Computed values

NiI3 [#148]
functional: r²SCAN+rVV10
mean atomic volume: 31.6 Å^3/atom